Compound; Symmetry; Theory; Calculated bandgap [eV]
Ti2CuAl2; I4mm; HSE06; 0.00
MgCd2WN4; I-42m; WC; 1.38